{"formula": "BiSbSeS₂", "case": "2D sheet", "xc": "DFT-HSE06", "remark": "doubtful: it includes the strain energy of another functional's geometry", "mixing energy relative to isostructural BiSbS₃ and BiSbSe₃ sheets [meV/atom]": 5.144}